Task: estimate the HSE06 result for MgZnS2 in P-4m2 (remark: doubtful: it includes the strain energy of another functional's geometry).
Answer: energy of mixing from ZnS and MgS in the F-43m structure 9.597 meV/atom